Computed values

compound  symmetry  functional  ρ_calc [g cm⁻³]  signed distance to the hull of all other phases (positive above) [meV per atom]  lab value
PrBr3  P63/m  r2SCAN+rVV10  5.22  -248  density 5.28 g/cm³ (hexagonal, 298 K)